{"compound": "hydroxylated α-cristobalite SiO2(101) with 4.9 single silanols per nm²", "system": "reaction O-SiMe3* + SiCl4 → O-SiCl3* + SiMe3Cl (inhibitor's displacement; following O-H* + SiMe3(NMe2) → O-SiMe3* + HNMe2; the grafted Si is bonded to one O of the surface), cell cross-section 1.63 nm² parallel to the surface", "method": "r²SCAN+rVV10", "q_B(reacting O, TS) [e]": -1.66, "q_B(reacting Cl, TS) [e]": -0.74}